At the harmonic transition-state theory on rev-vdW-DF2 level, the bond-breaking step N2H4* → NH2NH* + H* on fluorine-precovered iridium (111), 13.6 F nm⁻² (lateral cell area: 1.03 nm²) (remark: this method missed its lab check on clean surfaces' barriers; any barrier to entering the layer is left out) shows a log10 γ (reaction probability per gas-phase collision with the surface, no blocking by the layer, 300 °C) of 0.0.